Simulation summary

Q: What does r2SCAN ΔSCF on r2SCAN+rVV10 geometries give for an O atom (bonded to H and C, and to Pd of the surface) of intact adsorbed iPrOH on bare Pd(111) (coverage 0.95 per nm²) (remark: not checked against measurements)?
A: The core-level O 1s binding-energy shift (relative to O bonded to H and C in gaseous iPrOH, after adding the adsorbate-free surface's work function) is -0.87 eV, the initial-state part of the O 1s shift (relative to O bonded to H and C in gaseous iPrOH, after adding the adsorbate-free surface's work function) is 2.14 eV and the final-state (screening) part of the O 1s shift (relative to O bonded to H and C in gaseous iPrOH, after adding the adsorbate-free surface's work function) is -3.01 eV.

Q: What does HSE06 give for Ga on Mg's site next to Ti on Mg's site in MgO (Fm-3m) (charge -1, spin 1, about C2v symmetry, nucleus: Ga with 6 O at 2.18 to 2.43 Å, part of the defect, 2.74 Å from the atom with the most spin)?
A: The ⁶⁹Ga quadrupole coupling constant is -15.5 MHz, the asymmetry of the EFG tensor is 0.15, the net unpaired spin inside the atomic Voronoi polyhedron is -0.005 electrons, the s contribution to the site's PAW-sphere spin magnetisation is -0.034 electrons, the spin-up minus spin-down p occupation in the atom's PAW sphere is 0.008 electrons and the d contribution to the site's PAW-sphere spin magnetisation is 0.003 electrons.

Q: What does r2SCAN+rVV10 give for HBr on a GaN(0001) slab with 75% as many F as top Ga atoms (coverage 0.95 per nm², reacted: split into Br (on Ga) and H (on F), 1 Br-H bond opened) (remark: the slab has an unscreened polarization field)?
A: The nonlocal vdW term of the adsorption energy is -0.24 eV.

Task: estimate the PBEsol on r2SCAN geometries result for La in solid solution in ditantalum nitride (Ta2N) (P-31m, trigonal) (rich limits set by the pure elements or spontaneous vacancies, ignoring other compounds) (remark: the same calculation in r2SCAN missed its lab check).
Answer: equilibrium activation energy for diffusion by the Ta vacancy mechanism, relative to its most stable site (Ta-rich limit) 6.10 eV and N-rich equilibrium activation enthalpy of diffusion via V_Ta, with its most stable site as the zero of energy 4.52 eV

Task: estimate the B3LYP-D4/C-PCM with no outer waters result for the aqueous [Au(C3H3O4)(H2O)3]²⁺ ion (square planar, singlet, ligand bound by 1 carboxyl O, protonated at carboxyl O; ligand, in any protonation state: malonate).
Answer: d(O–H) of the most positively charged hydrogen 0.981 Å, zero-point energy (ZPE) 379.1 kJ/mol and number of atoms coordinated to Au 4

Task: estimate the HSE06 result for S on C's site with added H near the interface of SiO2 on 4H-SiC(11-20) (2.2 Å into the 4H-SiC from interface 1) (remark: one site in one model; not checked against measurements).
Answer: energy required to remove the H atom to a free neutral atom at fixed defect charge +1 2.84 eV, energy required to remove the H atom to a free neutral atom at fixed defect charge 0 1.14 eV, energy required to remove the H atom to a free neutral atom at fixed defect charge -1 2.03 eV, E_bind(H) (isolated-atom reference, exothermic positive, EF at midgap of 4H-SiC) 2.72 eV and BE w.r.t. free H atom (positive = bound, EF at 4H-SiC CB edge) 1.64 eV

Q: What does r2SCAN+rVV10//rev-vdW-DF2 give for the dissociation of adsorbed Si3H8 into adsorbed SiH3SiH2SiH2 and H on the Si-terminated C54-TiSi2(111) surface precovered with 3.7 N(CH3)2/nm² (1.36 nm² cell) (remark: the same calculation in rev-vdW-DF2 missed its lab check on clean surfaces' barriers; the layer rearranges into a higher form than its reference, and a lower one may exist; an adsorbed state may be short-lived; the surface itself rearranges)?
A: The activation energy of the reverse reaction from the separately adsorbed products is 1.19 eV.

Q: What does PBE0-D3(BJ) on r2SCAN+rVV10 geometries give for the reaction Si-N + HCl → Si-Cl + H-N of one molecule with one Si-N bond in Si46N32C26H28 model of a-SiCN:H at 21 at% H (at one 1.79 Å bond picked for a low product, with the attacked Si bonded to 1 H and 3 N, and the leaving N to 3 Si at angles of 89° and 120° to the bond) (remark: the glass is a bond-switching model; this glass's gap and easiest reactions may be those of defects; the highest of 2 saddles)?
A: The theoretical transition-state band gap at Γ is 3.12 eV.

Q: What does rev-vdW-DF2//r2SCAN+rVV10 give for the etch step (*Ge)2(*SiH)GeH + I(g) → (*Ge)2(*SiH)Ge• + HI(g) (I• taking H) on Si0.5Ge0.5(100)-(2×1), with one H on each dimer atom (1.22 nm² cell) (remark: not checked against measurements; one random arrangement of the alloy; without the halogen atom's spin-orbit coupling)?
A: The E_ads before reaction (negative = bound) is -0.74 eV.

Q: What does optB88-vdW//rev-vdW-DF2 give for the reaction Al(CH3CH(CH2)CH3)Cl2* → Al(CH3CH(CH2)CH3)Cl* + Cl* on Al/Ru-terminated RuAl(110) (remark: this method puts whole depositions too far uphill)?
A: The energy change of the surface reaction, each species adsorbed on its own is 0.18 eV.

Task: estimate the PBEsol on HSE06 geometries result for Al on Si's site next to Ti on Hf's site in HfSiO4 (I41/amd) (charge +1, spin 1, about C1 symmetry, nucleus: Si with 4 O at 1.60 to 1.65 Å, 3.47 Å from the atom with the most spin) (remark: the isotropic part lacks core polarization).
Answer: Si-29 contact hyperfine constant 7.20 MHz and anisotropic part b of the silicon-29 hyperfine interaction (where A∥ = a + 2b) 0.26 MHz

Q: What does HSE06 on r2SCAN geometries give for the F-43m phase of BAs with Si-for-B substitution at 6.25% of the B positions (doping level 2.3×10²¹ cm⁻³) (periodic array of neutral dopants, at the undoped r2SCAN lattice, no spin-orbit coupling) (remark: not checked against measurements)?
A: The band velocity at EF normalised to the undoped value after correction for band folding by the dopant array is 1.01, the spectral weight retained by the unfolded band at EF is 97 %, the projection of the band onto Si atoms at the Fermi surface is 6.8 % and the projected weight of the undoped band on the atom to be replaced, at the Fermi surface is 2.8 %.

Q: What does ωB97M-V//r2SCAN+rVV10 give for EtSH adsorbed on bare diamond(100), with symmetric dimers (2×1) (coverage 0.99 per nm², intact) (remark: the same calculation in r2SCAN+rVV10 missed its lab check; at best metastable, as a reacted form is lower in r2SCAN+rVV10)?
A: The adsorption energy E_ads (negative = exothermic) is -0.35 eV.

Task: estimate the r2SCAN result for platinum diffusing by the vacancy mechanism in Al3 Ni2 (P-3m1, trigonal) (on Al's site, paired with a vacancy of Al, rich limits set by the pure elements or spontaneous vacancies, ignoring other compounds) (remark: this method missed its lab check; an upper bound; diffusion in real samples may be far faster).
Answer: activation energy for diffusion including vacancy formation in the nickel-rich limit 3.19 eV and activation energy for diffusion including vacancy formation in the aluminum-rich limit 4.26 eV

Task: estimate the r2SCAN ΔSCF result for an O atom (neighbours In at 2.14 Å (which has 5 O), In at 2.17 Å (6 O), In at 2.19 Å (5 O), In at 2.25 Å (5 O); 2.91 Å from the defect) at an O vacancy (charge +2; the missing O was bonded to 2 In and 2 Zn; nearest metals Zn at 2.0 Å, In at 2.2 Å, Zn at 2.3 Å, In at 2.4 Å and In at 3.6 Å) in amorphous InZnO_x (In/Zn = 2/1) (remark: not checked against measurements; a learned potential made the glass; includes a lasting rearrangement of the glass; without the cell's charged background, about 0.2 eV higher per unit of positive charge).
Answer: ΔEB(O 1s) with respect to the pristine-film O average 0.68 eV

Q: What does rev-vdW-DF2 give for a 6-layer stack of BN in Ab Bc Ca Bc Ca Ab stacking (sites lettered from the bottom, anions in capitals) (remark: not checked against measurements)?
A: The lattice constant (fixed at the monolayer value) is 2.509 Å, the electrostatic potential step Δφ across the slab (vacuum above minus below) is 416.1 mV and the vertical electric polarisation P_2D (upwards taken as positive) is 3.684 pC/m.

Q: What does r2SCAN give for a Mg_{Ti} center in anatase titanium dioxide (net spin 1 μB at charge -1 and 0 μB at charge -2) (remark: one charge is never the lowest (negative U); such values missed their lab check)?
A: The effective harmonic phonon energy of the q = -1 potential energy curve in the -1/-2 configuration coordinate diagram is 35 meV, the E_rel (q = -2, from the q = -1 geometry) is 1.25 eV, the SHR in charge state -2, from the geometry of charge state -1 is 25, the effective harmonic phonon energy of the q = -2 potential energy curve in the -1/-2 configuration coordinate diagram is 44 meV and the full width at half maximum of the emission band at 0 K for electron capture at charge -1 is 0.61 eV.

Task: estimate the HSE06-D3(BJ)//r2SCAN+rVV10 result for a neutral P atom on N's site in bare InN(0001)-2×2 surface with In adatoms (1.30 nm² cell) (remark: r2SCAN+rVV10 missed its lab check; its electronic state is in doubt).
Answer: segregation energy from the 6th to the 2nd atomic layer, negative if favorable -0.64 eV

Q: What does r2SCAN on r2SCAN+rVV10 geometries give for a Hf atom (bonded to 4 N, and to O of the surface) of intact adsorbed Hf(NEtMe)4 on (111)-oriented bixbyite In2O3 with a bare surface (coverage 0.56 per nm²)?
A: The Q_Bader of Hf (ground state) is 2.40 e, the final-state partial charge on Hf from Bader analysis, including the charge of the core hole is 2.38 e and the increase in the adsorbate's Bader electron population with the core hole (an overestimate of the charge transfer) is 0.24.

Q: What does HISS give for the Cu_{i}-B_{Si} complex in α-quartz silica (P3_221, trigonal) (net spin 1 μB at charge -1 and 0 μB at charge -2, in a metastable form at charge -2) (remark: one charge is never the lowest (negative U); such barriers missed their lab check, and real ones can be far lower)?
A: The classical e⁻ capture barrier (CCD curve crossing, q_initial = -1) is 0.00 eV and the activation barrier for capture of an electron at charge -1, Marcus model is 0.00 eV.

Task: estimate the rev-vdW-DF2 result for the Al adatom on free-standing monolayer GeSe (puckered) (remark: the same atoms are lower as another defect; its spin or shape changed in this method; not checked against measurements).
Answer: binding energy of the free neutral atom to the sheet (positive if bound) 1.67 eV

Task: estimate the r2SCAN+rVV10 result for cubic zinc-blende AlN with 4.17% of the cations substituted by Be and 4.17% by Ti (stress-free, one quasi-random Al44Be2Ti2N48 cell).
Answer: effective coordination number (ECN) of N 4.0 and average first-shell bond length of N 1.888 Å

Q: What does rev-vdW-DF2//r2SCAN+rVV10 give for the reaction Sn(OCH3)* + F* + Si(CH3)3(OCH3)(g) → Sn(OCH3)2* + SiF(CH3)3(g) at a top Sn atom (originally bonded to 6 F) on SnF4(001) facet (1.65 nm² cell) (remark: not checked against measurements)?
A: The reaction energy of ligand uptake is -0.46 eV.

Q: What does HSE06 on r2SCAN geometries give for an O atom (bonded to 2 In and 2 Zn; 2.69 Å from the defect) at an O vacancy (charge +2; the missing O was bonded to 1 In and 3 Zn; nearest metals Zn at 2.3 Å, In at 2.4 Å, Zn at 2.8 Å, Zn at 2.9 Å and Zn at 3.0 Å) in amorphous InZnO_x (In/Zn = 1/2) (remark: such values missed their lab check; a learned potential made the glass)?
A: The ¹⁷O quadrupolar coupling constant C_Q is -2.92 MHz.